## Y6Ga6Se2S (space group C2/m)
LDA results
remark: doubtful: it includes the strain energy of another functional's geometry
energy of mixing from Y2Ga2Se and Y2Ga2S in the R-3m structure: 3.941 meV/atom